## amorphous InGaZnO4 with a low mass density of 5.53 g cm⁻³, In atom (bonded to 5 O; to 4 O without the defect; 3.88 Å from the defect) at interstitial H (charge +1; as a hydroxyl; nearest metals Zn at 2.4 Å, In at 2.6 Å, In at 2.7 Å, Ga at 2.9 Å and In at 3.4 Å)
r2SCAN meta-GGA results
remark: such values missed their lab check, which had only other elements; a learned potential made the glass; includes a lasting rearrangement of the glass
quadrupole coupling C_Q of ¹¹⁵In: -211 MHz
field-gradient asymmetry η: 0.04